{"compound": "La2Rh3Cu (12-32)", "space_group": "R-3m", "method": "DFT-r2SCAN", "surface energy [J/m²]": 1.34}
{"compound": "Ta4Nb4Ru", "space_group": "C2/m", "system": "(20-3) surface", "method": "DFT-r2SCAN", "surface energy [J/m²]": 2.76}